r²SCAN ΔSCF on r²SCAN+rVV10 geometries gives a surface N atom (bonded to H and 2 Si; 0.3 Å below the adsorbate-free surface's top heavy atom) beside reacted PH3 (split into PH2 (on Si) and H (on N)) on bare β-Si$_{3}$N$_{4}$ (0001) surface (0.67 nm⁻² coverage) (remark: its lab check passed, but had no case like this; the surface is metastable, as it has a lower form; other products may be lower) an E$_{B}$(N 1s) (adsorbate-free surface E$_{vac}$ = 0, calibrated to one experimental line) of 404.06 eV, a N 1s relative binding energy (substrate line set to zero) of 1.43 eV, a N 1s CLS in the initial-state approximation, relative to the substrate peak of 1.23 eV and a final-state (screening) contribution to the N 1s binding energy shift from the substrate line of 0.20 eV.
r²SCAN ΔSCF on r²SCAN+rVV10 geometries gives an N atom (in a molecule with no bond to the surface; bonded to 2 C and Si; accepting an H bond from O) of intact adsorbed SiH(NMe2)3 on OH-terminated α-cristobalite SiO$_{2}$(101) bearing 4.9 single Si–OH groups per square nanometer (0.61 nm⁻² coverage) (remark: its lab check passed, but had no case like this) an E$_{B}$(N 1s) (adsorbate-free surface E$_{vac}$ = 0, calibrated to one experimental line) of 404.11 eV.